DFT results

Crystal, Space group, Theory, Remark, net spin moment [μB per atom], expt.
Bi2NiSiS6, P-1, r2SCAN+rVV10, -, 0.00, -
orthorhombic Ir3O5, Pmn21, r2SCAN, the magnetic order is undecided, 0.01, -
orthorhombic Y3MgSn2, Pnma, r2SCAN, the magnetic order is undecided, 0.10, -
trigonal Fe3Co2Ni, P-3m1, r2SCAN+rVV10, -, 2.26, -
orthorhombic Bi2Co2O5, Iba2, r2SCAN+U+rVV10, -, 0.00, -
trigonal LiGeSe, P-3m1, PBEsol, -, 0.00, -
orthorhombic BaGe2NbN5, Pna21, r2SCAN, -, 0.00, -
InNbO3, P-1, r2SCAN, -, 0.00, -
monoclinic FeInMoO6, P21, HSE06, -, 0.00, -
CuPt2ScO6, Cmmm, r2SCAN, the magnetic order is undecided, 0.00, -
tetragonal Cu2SnO4, I41/amd, r2SCAN+U, -, 0.00, -
orthorhombic CaPtOF2, Pmm2, r2SCAN, -, 0.00, -
cubic V3Mn3Fe4Si2C2, F-43m, r2SCAN, -, 0.83, -
Na2NiSiO4, P2/m, r2SCAN, -, 0.00, -
orthorhombic MnP, Pnma, PBEsol, the magnetic order is undecided, 0.00, "saturation moment per atom = 0.6 μB (B31, 2S per Mn from saturation magnetization)"
trigonal InReS3, P-31m, r2SCAN+rVV10, -, 0.23, -
triclinic Ta2NbO8, P-1, r2SCAN, -, 0.00, -
hexagonal Sr3MoTe5, P-62m, r2SCAN, -, 0.00, -
VP2O7, Pbca, r2SCAN+U, -, 0.10, -
monoclinic LaGaO3, P21/m, r2SCAN, -, 0.00, -
NiCuCd2Zn2, Amm2, r2SCAN+rVV10, -, 0.00, -
Mg3Au2Al5, C2/c, r2SCAN, -, 0.00, -
tetragonal CoPd2Zn3, P4/mmm, PBEsol, -, 0.00, -
triclinic MgSO4·4H2O, P1, r2SCAN+rVV10, -, 0.00, -